Computed values

Compound, Symmetry, Theory, Remark, Energy of mixing from Sr3HfNb2O9 and Sr3HfTa2O9 in the Cmmm structure [meV/atom]
Sr3HfTaNbO9, "Amm2, no. 38", GGA-PBEsol, doubtful: the cell and its end members may not have kept one structure, -3.699